Computed values

Calculations on Ti_Si at the (011) twin boundary in C54 TiSi2 (one antisite atom per 1.13 nm², with a the shortest axis and c the longest) with r2SCAN meta-GGA (remark: not checked against measurements) yield a minimum segregation energy over all sites, relative to a substitutional site in bulk TiSi2 (negative if bound) of -0.08 eV.
With rev-vdW-DF2 on r2SCAN+rVV10 geometries, we obtain for one NH3 molecule in hydrogenated a-SiC containing 42 atom % H (Si40C44H60 supercell) (one amorphous cell, at the diffusion path's bottleneck, nearest atom 1.47 Å from its center in the gas-free matrix, minimum penetrant–matrix distance H–H 1.58 Å) (remark: not checked against measurements; the glass is a bond-switching model; a lower path may be missing) an overall permeation barrier along the optimal minimum-energy path (MEP) through the glass, referenced to the isolated gas species of 1.91 eV and a diffusion energy barrier ΔE_diff (top of the easiest pathway through the glass, with the lowest-energy site as zero) of 1.83 eV.
Calculations on Hf0.5Zr0.5O2 in the polar orthorhombic Pca2_1 phase ((111) epitaxial film, biaxial strain of -2%, alloy modelled by one Hf16Zr16O64 SQS, spatially uniform switching where the spacer layers turn polar and the polar layers turn into spacers) with DFT (PBEsol) (remark: the same calculation in r2SCAN+rVV10 missed its lab check; real films switch at far lower fields) yield an intrinsic coercive field for forward switching, from the steepest slope of the energy path of 11.5 MV/cm and an intrinsic Ec from the steepest slope of the path (backward) of 11.1 MV/cm.
With LC-ωPBE-D3(BJ)/SMD//B3LYP-D4, we obtain for the aqueous cleavage of the Ge-Si bond of GeH(SiH3)(OH)-SiH3 (a cluster model of SiGe) by HF2⁻ (3 further explicit waters, etchant at 1 mol/L, an alternative to the lowest path found, direct path with no adduct) (remark: this method missed its lab check; ωB97M-V's barriers for Ge and SiGe are far above those from measured etch rates) an overall free-energy barrier ΔG‡ (25 °C, largest climb from the reactants or any earlier minimum) of 160.2 kJ mol⁻¹.
Calculations on the phosphorus–platinum neutral-atom pair in isolation (spin treatment: unrestricted, state: lowest found) with scalar-relativistic r2SCAN yield a S² expectation value at an internuclear distance of 2 Å of 0.76.
Calculations on the etch step O3(g) → O (on 1 Ir) + O2 (on 2 Ir) (O3 breaking its O-O bond) on clean Ir(111) surface (lateral cell area of 1.02 nm²) with r2SCAN+rVV10 (remark: not checked against measurements; its electronic state is in doubt) yield a reaction energy with the separated reactants as the zero of energy of -3.96 eV.
With optB88-vdW//rev-vdW-DF2, we obtain for ZrCl4 (P2/c, #13) (remark: not checked against measurements; has imaginary modes) a heat of formation of -2.07 eV per atom. In the lab, it shows a formation enthalpy of -981 kJ/mol (298 K).
Calculations on the pre-reactive complex in the gas-phase insertion reaction of NbBr5 with SiCl2 to give Nb(SiBrCl2)Br4 (S = 0) with ωB97X-D3(BJ) yield an entropy minus the summed entropies of the isolated reactants, all at 1 bar and 298 K of -164.9 J/(mol K) and a net charge of the first reactant fragment from Hirshfeld population analysis of -0.17 e.